Simulation summary

- ordered PtHg0.5Cd0.5 [I4/mmm], (112) surface: DFT (r2SCAN) surface energy 1.04 J/m²
- CdTe2 [Pbca]: r²SCAN+rVV10 mass density 6.53 g/cc, energy above the convex hull of competing phases 60 meV per atom, cohesive energy 2.40 eV per atom
- BeO9P2W [P2/c]: hybrid DFT (HSE06) theoretical lowest direct bandgap 3.87 eV
- AlCd2CuTe4 [I-42m]: DFT (r2SCAN) mass density 5.52 g/cc, energy above the convex hull of competing phases 15 meV per atom, cohesive energy 2.82 eV per atom
- BeCd4Te5 [I-4]: PBEsol, with HSE06's band energies acoustic-mode share of the resistance to electron transport, to the nearest 5 percent 0.00 %, momentum relaxation time τ_m of electrons 73 fs, best-axis electron mobility from a full-matrix-element calculation 1000 cm²/Vs, magnitude of the thermoelectric power α for electron doping of 10¹⁸ cm⁻³ within that model 220 uV/K, HSE06 electron DOS effective mass 0.12 m₀, basal-plane electron mobility (tetragonal, trigonal or hexagonal crystal) 990 cm²/Vs
- Al2S5V2 [R3m]: r²SCAN+rVV10 enthalpy of formation -1.28 eV per atom
- RuSi4TiV10 [I-42m]: DFT (r2SCAN) shear modulus G 103 GPa, Young's modulus (Y) 265 GPa
- GdN2Y [R-3m]: DFT (r2SCAN) B_0 165 GPa
- CsKI2 [Fd-3m]: G0W0 with spin-orbit coupling theoretical E_g 6.15 eV
- NbVO5 [Cc]: r²SCAN+U mass density 3.68 g/cc, energy above the convex hull of competing phases 22 meV per atom
- Be3MoNiTa [R3m], spin-orbit: if heavy: Eliashberg theory (on r²SCAN's linear response, with PBEsol's spin-orbit correction) isotropic Eliashberg T_c (r2SCAN, SOC-corrected where applicable) 0.1 K, r2SCAN superconducting critical temperature from the anisotropic Eliashberg equations with any spin–orbit coupling (SOC) correction applied 0.2 K, λ_ep 0.35, electron-phonon-coupling-weighted log-average phonon energy 23.6 meV, γ (r2SCAN, with SOC correction if any) 10.70 mJ/(mol K²), defect-free London length λ_L calculated with r2SCAN, including the spin-orbit correction if any 65 nm
- CsGaTe2 [I4/mcm]: r²SCAN+rVV10 B_0 21 GPa
- GaRh3O6 [Pc]: hybrid DFT (HSE06) theoretical lowest direct bandgap 2.78 eV
- NY2 [R-3m]: optB86b-vdW net magnetic moment μ 0.00 μB/atom
- F5LuMg [P2_1/c]: DFT (r2SCAN) enthalpy of formation -4.08 eV per atom
- Cd2MgP2 [P-3m1]: r²SCAN+rVV10 mass density 5.08 g/cc, energy above the convex hull of competing phases 42 meV per atom, cohesive energy 2.62 eV per atom